DFT results

## Pb4 Se5 Sn1 (R-3m), substitutional S on the Se site (site 2 of 3), 20% S
LDA+SOC results
calculated widest gap near the Fermi level: 0.206 eV
calculated gap between filled and empty levels: 0.206 eV

## Ag2 Ca4 Ga1 In1 (R-3m)
r2SCAN+SOC results
density of states within about 0.2 eV of the Fermi level: 0.592 states/eV per atom

## Al1 Ga3 In2 Sb6 (Pm), neutral Ga vacancy (site 2 of 3), 24-atom cell, from the pure elements
DFT-LDA results
remark: doubtful: it includes the strain energy of another functional's geometry
defect formation energy: 2.28 eV

## TiMoAl2 (Imm2)
r2SCAN meta-GGA results
volume: 15.5 Å³/atom